Simulation summary

[r²SCAN] rhombohedral KMg3ZnBi3 (R3m) (remark: doubtful: the cell and its end members may not have kept one structure): energy of mixing from KMg4Bi3 and KZn4Bi3 in the R-3m structure = 11.34 meV/atom